Simulation summary

LaMnIrSi2 (I-4m2), (101) surface, ending in Mn over Si / r2SCAN meta-GGA / work function 4.21 eV
ordered NiGe<sub>0.75</sub>Si<sub>0.25</sub> (#11), (0 0 1)-oriented surface, top layer Ge, then Ni, Ni and Si / r2SCAN meta-GGA / tensile surface stress averaged over directions 1.0 N/m
Li2GeF6 (P42/mnm), interstitial F, in the growth that favours it most / r²SCAN with HSE06 band edges / formation energy with Fermi level at valence band top (charge +1) 1.40 eV / formation energy with Fermi level at valence band top (charge 0) 2.74 eV / formation energy with Fermi level at valence band top (charge -1) 6.12 eV
h-BN (P63/mmc), N on B's site / HSE06 hybrid DFT (remark: N_B(+2) may not be converged; shallow levels aren't counted) / highest stable charge 2 e
diamond-cubic Ge (#227), complex formed by an interstitial oxygen atom and substitutional bismuth / HSE06 hybrid DFT (remark: shallow levels aren't counted) / highest stable charge 1 e
ErPrH<sub>2</sub>Cl<sub>4</sub> (#187), substitutional magnesium on the erbium site, in equilibrium with the competing phases the host would decompose into / r²SCAN+rVV10 with HSE06 band edges / formation energy with Fermi level at valence band top (charge +1) 1.01 eV / formation energy with Fermi level at valence band top (charge -1) 5.46 eV
La<sub>3</sub>ONS<sub>2</sub> (#12), substitutional carbon on the oxygen site, under the most favorable growth conditions for the defect / r²SCAN with HSE06 band edges (remark: further charges may be stable) / formation energy with Fermi level at valence band top (charge -2) 7.29 eV
ZnSr<sub>2</sub>BaO<sub>4</sub> (#63), (0 0 1)-oriented surface, top layer a half layer of BaZnO, then O / r2SCAN meta-GGA / filled surface states above valence top 0.26 eV / empty surface states below conduction bottom 0.39 eV / tensile surface stress averaged over directions 0.2 N/m
ZnAgAsO<sub>4</sub> (#82), substitutional silicon on the arsenic site / r²SCAN with HSE06 band edges (remark: further charges may be stable) / zero phonon line (electron capture at charge 0) 1.37 eV / relaxation energy (electron capture at charge 0) 0.79 eV / mean phonon energy (electron capture at charge 0) 56 meV / classical barrier to nonradiative capture (electron capture at charge 0) 0.10 eV / emission peak if radiative (electron capture at charge 0) 0.58 eV / emission width at 300 K (electron capture at charge 0) 0.56 eV
ordered Mg<sub>0.4</sub>Cd<sub>0.6</sub>Se (#119), substitutional cobalt on the magnesium site, under the most favorable growth conditions for the defect / r²SCAN+rVV10 with HSE06 band edges / formation energy with Fermi level in mid gap 0.18 eV
MoTaS<sub>4</sub> (#35) / r²SCAN+rVV10 / layer ionisation energy 6.24 eV / layer electron affinity 6.00 eV / layer thickness between outermost nuclei 3.12 Å / layer spacing in the crystal 6.18 Å / shortest contact between layers 3.46 Å
zincblende ZnS (#216), substitutional phosphorus on the sulfur site / HSE06 hybrid DFT / transition level above valence band (+1/0) 0.52 eV / transition level below conduction band (+1/0) 2.85 eV / transition level above valence band (0/-1) 0.90 eV / transition level below conduction band (0/-1) 2.47 eV [lab value: ZnS (phase not stated): defect level above the valence band 550 meV (for P, acceptor)]
Ni<sub>12</sub>Ca<sub>2</sub>P<sub>7</sub> (#174), (11-20)-oriented surface, top layer Ni, then CaP (out of Ca<sub>2</sub>P), Ni and NiP / r2SCAN meta-GGA / work function 3.89 eV
ZrCuSiP (P4/nmm), dilute As solute / r2SCAN meta-GGA (remark: it replaces P) / heat of solution at saturation 0.25 eV / change of volume 3.8 Å³ per solute atom
ordered In<sub>0.75</sub>Ga<sub>0.25</sub>N (#8), substitutional magnesium on the gallium site / DD-RSH-CAM / transition level above valence band (0/-1) 0.06 eV / transition level below conduction band (0/-1) 0.92 eV
olivine-type SnCa<sub>2</sub>S<sub>4</sub>, (0 1 0)-oriented surface, top layer a half layer of Ca, then S / r²SCAN+rVV10 / filled surface states above valence top 0.25 eV / tensile surface stress averaged over directions 0.6 N/m
Pd<sub>2</sub>Sr<sub>2</sub>Ge (#43), (1 1 1)-oriented surface, top layer SrPd, then Sr / r2SCAN meta-GGA / work function 2.74 eV
tetragonal V<sub>2</sub>O<sub>5</sub>P, (1 1 0)-oriented surface, top layer OP, then V<sub>2</sub>O<sub>4</sub> / r2SCAN meta-GGA / work function 4.00 eV
BaSi2P2 (P42mc), P vacancy, in the growth that favours it most / r²SCAN with HSE06 band edges / formation energy with Fermi level in mid gap 1.88 eV
monoclinic ZrO<sub>2</sub> (#14), substitutional copper on the zirconium site / HSE06 hybrid DFT (remark: further charges may be stable) / zero phonon line (electron capture at charge -1) 3.93 eV / relaxation energy (electron capture at charge -1) 1.13 eV / mean phonon energy (electron capture at charge -1) 57 meV / classical barrier to nonradiative capture (electron capture at charge -1) 1.73 eV / emission peak if radiative (electron capture at charge -1) 2.80 eV / emission width at 300 K (electron capture at charge -1) 0.67 eV
BAs, Pt migration by the interstitial mechanism, zinc-blende, charge 0 / CCSD(T) embedded in RPA+ (remark: r2SCAN's value in the smaller cell, where this and the later corrections are taken, differs from the larger cell's by 0.21 eV; The region's orbitals weren't clearly set apart from the rest in both structures, so the two regions may not be alike; this method missed its lab check) / migration barrier (in all three dimensions) 1.02 eV
Ru<sub>7</sub>Ta (#187), dilute Pt impurity / r2SCAN meta-GGA (remark: it replaces Ru) / heat of solution at saturation 0.18 eV / change of volume 1.1 Å³ per solute atom
(Gd<sub>0.25</sub>La<sub>0.75</sub>)<sub>2</sub>CuO<sub>4</sub> (#139), random substitutional alloy / HSE06 hybrid DFT / computed band gap 2.29 eV
FeSe<sub>2</sub> (#205), (1 1 0)-oriented surface, top layer a half layer of Se, then FeSe and Se, from the bulk band edges / HSE06 hybrid DFT / ionization potential 6.05 eV
InNi<sub>4</sub>Y (#216) / r2SCAN meta-GGA / computed band gap 0.00 eV
Ta<sub>3</sub>In<sub>2</sub>Cl<sub>9</sub> (#12), interstitial hydrogen atom, under the most favorable growth conditions for the defect / r²SCAN+rVV10 with HSE06 band edges / formation energy with Fermi level at valence band top (charge +1) 0.50 eV
2H-WS<sub>2</sub> (#194), substitutional indium on the tungsten site / HSE06 hybrid DFT (remark: further charges may be stable) / transition level above valence band (0/-1) 0.45 eV / transition level below conduction band (0/-1) 1.14 eV
Na2Te2O5 (C2/c), (001) surface, ending in O over Te, Na, 2 O, O, Te, Na, 2 O, Na, Te, O, 2 O, Na, Te, O and TeO, from the bulk band edges / HSE06 hybrid DFT / electron affinity 1.84 eV
wolframite-type TaScO<sub>4</sub>, scandium self-interstitial, under the most favorable growth conditions for the defect / r²SCAN with HSE06 band edges / formation energy with Fermi level in mid gap -0.05 eV
aphthitalite (K<sub>3</sub>NaS<sub>2</sub>O<sub>8</sub>), (0001)-oriented surface, top layer a half layer of Na, then K / r2SCAN meta-GGA / outer atoms move out from slab middle (Na) -0.29 Å
Al<sub>2</sub>NiFe (#123), (0 0 1)-oriented surface, top layer a half layer of Al, then FeNi / r2SCAN meta-GGA / moment within spheres of topmost atoms (Fe) 2.76 μB
AlPdTe<sub>4</sub> (#12) / r²SCAN+rVV10 / formation energy -0.34 eV/atom